First-principles data

* third transition state for Zr–O bond cleavage in Zr(OH)3-OZr(OH)3 (ZrO2 cluster model) by HF in water, 2 further explicit waters, etchant at 1 mol/L, a path on which the metal first binds the new group; at this point: Zr-O breaks: B3LYP-D4/C-PCM Zr-O distance (bond to the leaving group) 3.322 Å, magnitude of the imaginary frequency 74 cm-1